[SevenNet-0 (machine-learned potential)] gamma-Nb4N3 (space group I4/mmm), Mn substituting for Nb (5-fold site), 1 in 20: substitutional energy = 1.45 eV
[hybrid DFT (HSE06)] monoclinic Ba3Zn4Ga2 (space group C2/m), Cd atom occupying a Zn lattice site (next to 2 Ga and 1 Zn), 1 in every 12 substituted: substitutional energy = -0.15 eV
[TM] tetragonal MgRuFeP2 (space group I-4m2), Pt atom occupying a Ru lattice site, 1 in every 5 substituted (remark: doubtful: it includes the strain energy of another functional's geometry): substitutional energy = 0.43 eV
[DFT-PBEsol] monoclinic Ca3Al2Si2 (space group C2/m), Zn atom occupying an Al lattice site, 1 in every 10 substituted: substitutional energy = -0.05 eV
[hybrid DFT (HSE06)] trigonal Ca3AuSn3Ge2 (space group P31m), Sc atom occupying a Ca lattice site, 1 in every 9 substituted: substitutional energy = 0.35 eV
[r²SCAN+SOC] tetragonal La2Pd4InSi3 (space group P-4m2), Pt atom occupying a Pd lattice site (site 3 of 3), 1 in every 16 substituted (remark: doubtful: it includes the strain energy of another functional's geometry): substitutional energy = -0.59 eV
[r²SCAN+rVV10] La2PdAs2 (space group P63/mmc), Pt substituting for Pd, 1 in 6: substitutional energy = -0.15 eV
[DFT (r2SCAN)] chalcopyrite copper gallium telluride (space group I-42d), Sn atom occupying a Cu lattice site, 1 in every 8 substituted: substitutional energy = 2.15 eV
[PET-OMAD-S (machine-learned potential)] Nb3CrAl2C2 (space group P3m1), Sn substituting for Al (15-fold site), 1 in 8: substitutional energy = 0.23 eV
[r²SCAN+D3(BJ)] tetragonal Ge9Si (space group I-4), P atom occupying a Si lattice site, 1 in every 4 substituted (remark: doubtful: it includes the strain energy of another functional's geometry): substitutional energy = 0.43 eV
[r²SCAN+SOC] orthorhombic Sc5Si2Te (space group Fmmm), Se atom occupying a Te lattice site, 1 in every 4 substituted (remark: doubtful: it includes the strain energy of another functional's geometry): substitutional energy = -0.31 eV
[PET-MAD-S 1.6 (machine-learned potential)] TaIrSi (space group Pnma), Ti substituting for Ta, 1 in 8: substitutional energy = -0.72 eV